Calculated properties

With r2SCAN+rVV10, we obtain for the (100) surface of InAl2Sb3 (Imm2) an IP of 5.01 eV.
Calculations on trigonal CdGeTeO6 (0001) (P312, no. 149) with r2SCAN meta-GGA yield an IP of 6.89 eV.
Calculations on orthorhombic K2HfSi3O9·H2O (010) (P2_12_12_1, no. 19) with r2SCAN meta-GGA yield an IP of 6.32 eV.
Calculations on the (10-1) surface of CaNb2O6 (C2/m) with r2SCAN meta-GGA yield an IP of 7.02 eV.
With r2SCAN meta-GGA, we obtain for rhombohedral barium hexafluorohafnate (11-20) (R-3, no. 148) an IP of 9.59 eV.
With r2SCAN+rVV10, we obtain for the (010) surface of K5InSe4 (Pmn21) an IP of 3.97 eV.
With r2SCAN+U, we obtain for the (112) surface of La2NiMnO6 (P21/c) an IP of 5.91 eV.
With r2SCAN+U, we obtain for the (110) surface of TlCuO (I-4m2) an IP of 4.41 eV.
Calculations on the (100) surface of Be2AlPSe2 (Cmc21) with r2SCAN meta-GGA yield an IP of 6.03 eV.
With r2SCAN meta-GGA, we obtain for tetragonal Sc2LiF7 (001) (I-4m2, no. 119) an IP of 8.43 eV.
Calculations on the (10-10) surface of wurtzite LiF (P63mc) with r2SCAN meta-GGA yield an IP of 8.20 eV. As measured, LiF (Fm-3m) has an ionisation energy of 12 eV (photoemission threshold, Eg + Ea).
Calculations on orthorhombic Bi2MgCs4 (111) (Pbca, no. 61) with r2SCAN meta-GGA yield an IP of 2.23 eV.
Calculations on tetragonal Ba122 (001) (I4/mmm, no. 139) with r2SCAN meta-GGA yield an IP of 1.17 eV.
Calculations on the (011) surface of BaCu2O4 (Fmmm) with r2SCAN+rVV10 yield an IP of 5.25 eV.
Calculations on the (11-20) surface of AgInS2 (R-3m) with r2SCAN meta-GGA yield an IP of 5.55 eV.
Calculations on orthorhombic GeIrSe (010) (Pca2_1, no. 29) with r2SCAN+rVV10 yield an IP of 4.98 eV.
With r2SCAN+rVV10, we obtain for orthorhombic AgGe2AsP2 (110) (Cmc2_1, no. 36) an IP of 5.22 eV.
With r2SCAN meta-GGA, we obtain for the (010) surface of BiTaO4 (Pnna) an IP of 5.59 eV.
Calculations on tetragonal Zn3Li2GeP4 (110) (P-42m, no. 111) with r2SCAN meta-GGA yield an IP of 4.35 eV.
With r2SCAN meta-GGA, we obtain for the (100) surface of Be2GeO4 (I-4) an IP of 7.78 eV.
Calculations on monoclinic AlCs3O3 (010) (P2_1/c, no. 14) with r2SCAN meta-GGA yield an IP of 2.39 eV.
With r2SCAN meta-GGA, we obtain for orthorhombic AuSi2P3 (010) (Imm2, no. 44) an IP of 5.34 eV.
Calculations on monoclinic Cs2Hf3O8 (100) (C2/m, no. 12) with r2SCAN meta-GGA yield an IP of 2.79 eV.
Calculations on monoclinic Te4S (10-2) (C2, no. 5) with r2SCAN+rVV10 yield an IP of 5.00 eV.